amorphous InGaZnO4, O atom (bonded to 2 In and 1 Ga; to 2 In and 1 Zn without the defect; 2.69 Å from the defect) at interstitial H (charge -1; as a hydroxyl; nearest metals Ga at 2.3 Å, In at 2.4 Å, Ga at 2.4 Å, Ga at 2.6 Å and In at 3.0 Å) by HSE06 on r2SCAN geometries (remark: such values missed their lab check; a learned potential made the glass; metals trap two of the electrons, and in HSE06 such forms are almost never as stable as charge +1; includes a lasting rearrangement of the glass) → oxygen-17 quadrupolar coupling C_Q 3.48 MHz